First-principles data

crystal	space group	theory	minimum optical phonon frequency ω_min at the Γ point (imaginary modes negative) [cm-1]
Ir2CuAl	Fm-3m, cubic	HSEsol	142.8
AgCNS	Pnnm, orthorhombic	r²SCAN	10.64